r²SCAN+U+rVV10 predicts that NiGe(BO3)2 (space group R-3, #148) has a formation energy of -2.17 eV/atom.